Within DFT (PBEsol), HgZnSSe (P3m1) (remark: doubtful: the gap is so narrow that the bands may be inverted) is found to have a conduction-band effective mass of 0.03 m_0.

NaCuCl2 (sodium copper chloride) (R-3m) (at the lattice parameters of NaCuBr2) was studied in DFT (PBEsol), where its conduction-band effective mass equals 0.34 m_0.

Ge3Si3N8 (R3) (-3.6% uniaxial strain along [0001]) was studied in PBE+D3, where its conduction-band effective mass equals 0.40 m_0.

Within DFT (PBE), InSc2AlO6 (indium scandium aluminum oxide) (R3) (+1.5% biaxial strain in (0001), no Poisson relaxation) is found to have a conduction-band effective mass of 0.48 m_0.

Within DFT (PBE), elpasolite Cs2KInF6 (Fm-3m) (+3% shear strain between [110] and [001]) is found to have a conduction-band effective mass of 0.57 m_0.

Within DFT (PBEsol), ordered Hf0.2Zr0.8O2 (I4/m) (+1.5% biaxial strain in (001), no Poisson relaxation) (remark: doubtful: the result may have an error that comes from the set-up or the analysis) is found to have a conduction-band effective mass of 0.80 m_0.

Within PBEsol+D3, ordered InSe0.25S0.75 (P1) (+0.75% biaxial strain parallel to (001)) is found to have a conduction-band effective mass of 0.28 m_0.

3C-silicon carbide was studied in MS2, where its conduction-band effective mass equals 0.29 m_0. In experiments on it, the electron mass is 0.31 m_e (zincblende).

Pb2SnHfO6 (R3m) (-3% uniaxial strain along [11-20]) was studied in DFT (PBE), where its conduction-band effective mass equals 0.35 m_0.

InB3Al2N6 (P3m1) was studied in SCAN, where its conduction-band effective mass equals 0.92 m_0.

K3AgCr2O8 (potassium silver chromium oxide) (P-3m1) (+2.25% [0001]/[1-100] shear strain) was studied in DFT (PBE) (remark: doubtful: the cell may not be fully relaxed), where its conduction-band effective mass equals 2.86 m_0.

Within optB88-vdW, InGaSe2 (P3m1) (-0.75% biaxial strain in the (0001) plane) is found to have a conduction-band effective mass of 0.10 m_0.